Calculated properties

We ran r²SCAN on the (302) surface of SrRh2O4 [Pnma] and found that its γ_surf is 1.71 J m⁻².
We ran r²SCAN on a (101̄)-oriented Co₅Pt₄Ga₃ surface [C2/m, no. 12] and found that its γ_surf is 1.46 J m⁻².
We ran r²SCAN on a (100)-oriented double perovskite La₂NiPtO₆ surface and found that its γ_surf is 1.45 J m⁻².
We ran r²SCAN on a (010)-oriented CaY₂Ir₂GeSi₂ surface [Cmcm, no. 63] and found that its γ_surf is 1.00 J m⁻².
We ran r²SCAN on the (221) surface of Tm3GaO6 [Cmc21] (remark: may be polar) and found that its γ_surf is 1.36 J m⁻².
We ran r²SCAN on a (102)-oriented Si₁₇O₆N₁₄ surface [P2₁, no. 4] and found that its γ_surf is 2.09 J m⁻².
We ran r²SCAN on a (131)-oriented HfTi₂Si₆ surface [Cmcm, no. 63] and found that its γ_surf is 1.70 J m⁻².
When a (0001)-oriented KNb₄Si₈N₁₆ surface [P6̄m2, no. 187] is calculated with r²SCAN, the γ_surf is 0.26 J m⁻².
When a (101)-oriented AgCdBeBS₄ surface [I4̄, no. 82] is calculated with r2SCAN+rVV10, the γ_surf is 0.79 J m⁻².
We ran r²SCAN on a (101̄4)-oriented ordered Zr₀.₅Ti₀.₅C surface [R3̄m, no. 166] and found that its γ_surf is 1.67 J m⁻².
We ran r2SCAN+rVV10 on a (100)-oriented Cs₃MgCl₅ surface [I4/mcm, no. 140] and found that its γ_surf is 0.23 J m⁻².
We ran r²SCAN on the (110) surface of Sr3SiO5 [P4/ncc] and found that its γ_surf is 1.29 J m⁻².
When the (11-26) surface of AgSbO3 [R-3c] is calculated with r²SCAN (remark: may be polar), the γ_surf is 1.15 J m⁻².
When a (011)-oriented Cu₂₄Al₇Sb surface [Amm2, no. 38] is calculated with r²SCAN, the γ_surf is 1.35 J m⁻².
We ran r2SCAN+rVV10 on a (213̄1)-oriented K₆PdI₄ surface [R3̄c, no. 167] and found that its γ_surf is 0.21 J m⁻².
We ran r²SCAN on a (100)-oriented Mn₂CrMo₂O₁₂ surface [Pbcn, no. 60] (remark: may be polar) and found that its γ_surf is 1.12 J m⁻².
We ran r²SCAN on a (021)-oriented ordered CdIBr₀.₅Cl₀.₅ surface [Cmc2₁, no. 36] and found that its γ_surf is 0.10 J m⁻².
We ran r2SCAN+rVV10 on a (110)-oriented Cs₄CaH₄S surface [I4/m, no. 87] and found that its γ_surf is 0.23 J m⁻².
When a (11̄0)-oriented CNS₂F₅ surface [P1̄, no. 2] is calculated with r2SCAN+rVV10, the γ_surf is 0.10 J m⁻².
When a (011̄2)-oriented NaCa₄Ag₂Te₆ surface [P3̄m1, no. 164] is calculated with r²SCAN, the γ_surf is 0.38 J m⁻².
We ran r²SCAN on a (112)-oriented Al₅Mo₇N₁₄ surface [C222₁, no. 20] and found that its γ_surf is 2.55 J m⁻².
When a (001)-oriented Zr₂TiSi surface [P4₂/n, no. 86] is calculated with r²SCAN, the γ_surf is 1.77 J m⁻².
When a (100)-oriented CuHgCdTe₃ surface [C2/m, no. 12] is calculated with r2SCAN+rVV10, the γ_surf is 0.28 J m⁻².
When a (101̄4)-oriented MgNi₃Cu₂ surface [R3m, no. 160] is calculated with r²SCAN, the γ_surf is 1.74 J m⁻².